DFT results

Experiment gives NaNbO3 (Pbcm) a formation enthalpy of -1315.9 kJ/mol (298 K). With r2SCAN, we obtain for NaNbO3 (R3c) a formation energy per atom of -2.74 eV/atom.

With r2SCAN, we obtain for CoAl2 intermetallic (Fd-3m, No. 227) a formation energy per atom of -0.39 eV/atom.